Computed values

Formula, Space group, Functional, Calculated minimum direct band gap (G0W0+SOC) [eV], Smallest vertical gap minus band gap by single-shot GW including spin-orbit effects [eV]
Cd2SiS4, I-42m, G0W0 from r2SCAN (with r2SCAN's spin-orbit coupling added), 4.09, 0.43
ZrGe2O6, C2/c, G0W0 from r2SCAN (with r2SCAN's spin-orbit coupling added), 7.08, 0.00
Ba3Rh(CN)3, P63/m, G0W0 from r2SCAN (with r2SCAN's spin-orbit coupling added), 1.87, 0.58
HgZn2Se3, Cc, G0W0 from r2SCAN (with r2SCAN's spin-orbit coupling added), 1.41, 0.00
InSiSe3, P-31m, G0W0 from r2SCAN (with r2SCAN's spin-orbit coupling added), 2.05, 0.37
Sr2Bi2O2S3, C2/m, G0W0 from r2SCAN (with r2SCAN's spin-orbit coupling added), 2.05, 0.09
KAsClF3, Pbca, G0W0 from r2SCAN (with r2SCAN's spin-orbit coupling added), 8.00, 0.03
ZnAlSbTe, Pmn21, G0W0 from r2SCAN (with r2SCAN's spin-orbit coupling added), 2.25, 0.02
BiGeTe3, R-3, G0W0 from r2SCAN (with r2SCAN's spin-orbit coupling added), 0.50, 0.00
ordered Mg0.75Zn0.25S, P3m1, G0W0 from r2SCAN (with r2SCAN's spin-orbit coupling added), 4.51, 0.00
Hg3BeSe4, I-42m, G0W0 from r2SCAN (with r2SCAN's spin-orbit coupling added), 0.65, 0.00
ordered Hf0.75Zr0.25O2, P1, G0W0 from r2SCAN (with r2SCAN's spin-orbit coupling added), 6.46, 0.29
Li3SrP2, C2/m, G0W0 from r2SCAN (with r2SCAN's spin-orbit coupling added), 1.73, 0.49
AgZn2InS4, I-4, G0W0 from r2SCAN (with r2SCAN's spin-orbit coupling added), 2.25, 0.00
ZrSe2S, P21/m, G0W0 from r2SCAN (with r2SCAN's spin-orbit coupling added), 1.60, 0.11
Bi2Al4O9, Pbam, G0W0 from r2SCAN (with r2SCAN's spin-orbit coupling added), 4.69, 0.00
Cs2Ag2ZrTe4, C222, G0W0 from r2SCAN (with r2SCAN's spin-orbit coupling added), 2.73, 0.36
BaAl2Ti2O8, C2/c, G0W0 from r2SCAN (with r2SCAN's spin-orbit coupling added), 7.49, 0.03
ordered HgGe0.5Si0.5P2, I-4, G0W0 from r2SCAN (with r2SCAN's spin-orbit coupling added), 1.38, 0.00
BiBr2F, Immm, G0W0 from r2SCAN (with r2SCAN's spin-orbit coupling added), 3.56, 0.09
CaMgTi2O6, R3, G0W0 from r2SCAN, 5.83, 0.00
ordered Mg0.5Hg0.25Cd0.25S, I-42m, G0W0 from r2SCAN (with r2SCAN's spin-orbit coupling added), 3.06, 0.00
ZrSnO3, R-3, G0W0 from r2SCAN (with r2SCAN's spin-orbit coupling added), 4.42, 0.90
TlBiO3, R3c, G0W0 from r2SCAN (with r2SCAN's spin-orbit coupling added), 2.47, 0.02